[harmonic transition-state theory on optB88-vdW//rev-vdW-DF2] H-loss step CHCCHCC* → CCCHCC* + H* on the ScSi(010) slab (Sc/Si-terminated, bulk cell edges c < a < b) (remark: the same calculation in rev-vdW-DF2 missed its lab check on barriers): log10 k_fwd (s⁻¹) at 200 °C = 4.8, log10 k_fwd (s⁻¹) at 300 °C = 6.3, log10 k_fwd (s⁻¹) at 400 °C = 7.3, lg(k_rev/s⁻¹) at 300 °C, site-normalised, unit coverages = 5.6
[harmonic transition-state theory on optB88-vdW//rev-vdW-DF2] reaction Mo(PhEt)2* → Mo(PhEt)* + PhEt* on Mo(321), PhEt: ethylbenzene (remark: the same calculation in rev-vdW-DF2 missed its lab check on barriers; the barrier may be too low, as DFT didn't follow the whole path): log10 k_fwd (s⁻¹) at 200 °C = 10.0, log10 k_fwd (s⁻¹) at 300 °C = 10.6, log10 k_fwd (s⁻¹) at 400 °C = 10.9, lg(k_rev/s⁻¹) at 300 °C, site-normalised, unit coverages = 7.7, reactive sticking coefficient at 300 °C (log10) = 0.0
[harmonic transition-state theory on r2SCAN+rVV10//rev-vdW-DF2] CH₃CH(CH₃)NCH₂* → CH₃CH(CH₃)NCH* + H* on the Si-terminated CoSi₂(111) surface (remark: the same calculation in rev-vdW-DF2 missed its lab check on barriers): log10 k_fwd (s⁻¹) at 200 °C = 8.3, log10 k_fwd (s⁻¹) at 300 °C = 9.3, log10 k_fwd (s⁻¹) at 400 °C = 9.9, lg(k_rev/s⁻¹) at 300 °C, site-normalised, unit coverages = 4.9, reactive sticking coefficient at 300 °C (log10) = 0.0
[harmonic transition-state theory on RPBE//rev-vdW-DF2] Ta(NH)Br₂* → TaNBr₂* + H* on the N-terminated ε-TaN(101̄1) surface: log10 k_fwd (s⁻¹) at 200 °C = 3.2, log10 k_fwd (s⁻¹) at 300 °C = 4.9, log10 k_fwd (s⁻¹) at 400 °C = 6.1, lg(k_rev/s⁻¹) at 300 °C, site-normalised, unit coverages = -1.3